Calculated properties

Compound & Space group & Case & Method & Remark & Result \\
\hline
trigonal ordered InTe$_{0.25}$Se$_{0.5}$S$_{0.25}$ & P3m1, #156 & -2.4% uniaxial strain along [1-100] & PBE+D3(BJ) & - & lattice constant a 4.007 Å; lattice constant c 16.74 Å; density 5.459 g/cm³; mean distance to the nearest neighbour 2.667 Å; shortest distance from S to its first shell of neighbours 2.567 Å; longest distance from S to its first shell of neighbours 2.585 Å \\
tetragonal ordered Mg$_{0.75}$Zn$_{0.25}$O & P4/mmm, #123 & - & DFT-HSE06 & - & theoretical smallest direct gap 5.312 eV \\
LaPdNiGe2 & P4/nmm & - & DFT-PBE & - & energy of formation -0.75 eV/atom \\
orthorhombic Sr$_{2}$Cu$_{3}$InO$_{7}$ & Pmmm, #47 & -1% uniaxial strain along [001] & DFT-PBE & - & longest distance from In to its first shell of neighbours 2.363 Å; mean transverse strain 0.217 % \\
monoclinic CaMgZn$_{4}$As$_{4}$ & P2/m, #10 & +1.5% shear strain between [100] and [010] & DFT-PBEsol & - & energy relative to the unstrained cell 0.308 meV/atom; shear stress 0.339 GPa \\
Sc8InGaAl2N12 & P-1 & -4.5% biaxial strain in the (001) plane & DFT (LDA) & - & theoretical smallest direct gap 0.445 eV \\
orthorhombic PtNiGe$_{2}$ & Pmc2$_{1}$, #26 & -3% uniaxial strain along [001], other dimensions held & DFT-PBEsol & - & mean distance to the nearest neighbour 2.374 Å; shortest distance from Ge to its first shell of neighbours 2.353 Å; longest distance from Ge to its first shell of neighbours 2.856 Å \\
indium nitride (InN) & - & +1.5% uniaxial strain along [1-100], other dimensions held & DFT (LDA) & - & lowest optical phonon at the zone centre (negative if imaginary) 85.53 cm⁻¹ \\
TiSiC2 & P3m1 & +4.5% uniaxial strain along [1-100], other dimensions held & DFT-r2SCAN & - & theoretical band gap 1.21 eV \\
orthorhombic ordered SrHf$_{0.5}$Zr$_{0.5}$O$_{3}$ & Amm2, #38 & - & DFT-PBE & - & mean electron mass 0.59 m_e \\
tetragonal ordered Zr$_{0.6}$Ti$_{0.4}$O$_{2}$ & I4/mmm, #139 & at 3 GPa & DFT-PBE & - & volume 10.4 Å³/atom \\
tetragonal ordered Si$_{0.5}$Ge$_{0.25}$Sn$_{0.25}$ & P$\bar{4}$m2, #115 & +1% biaxial strain in the (110) plane & DFT-r2SCAN & without LO-TO splitting & top optical phonon 376 cm-1 \\